DFT results

orthorhombic indium gallium aluminum phosphide InGaAlP₃ (space group Pmm2) was studied in r²SCAN+D4 (remark: doubtful: it includes the strain energy of another functional's geometry), where its formation energy from the elements equals -0.52 eV atom⁻¹. orthorhombic barium strontium cadmium telluride BaSr₂CdTe₄ (space group Cmmm) was studied in DFT-r2SCAN, where its formation energy from the elements equals -1.60 eV atom⁻¹.